Computed values

At the r²SCAN ΔSCF on r²SCAN+rVV10 geometries level, a surface W atom (bonded to 10 W, and to C of the adsorbate; level with the adsorbate-free surface's top heavy atom) beside the adsorbed product of the step NMe2* → NMe* + CH3* (earlier: NMe2 is adsorbed alone) on uncovered (110) face of tungsten (coverage 0.88 per nm²) (remark: its lab check passed, but had no case like this; the product may have lower forms) shows a W 4f7/2 BE (vs. EF, one-point calibration to experiment) of 31.21 eV, a W 4f7/2 BE shift from the substrate signal of -0.18 eV, an initial-state component of the W 4f7/2 binding energy shift with respect to the substrate line of -0.02 eV and a W 4f7/2 core-level shift from the substrate line (final-state part only) of -0.16 eV.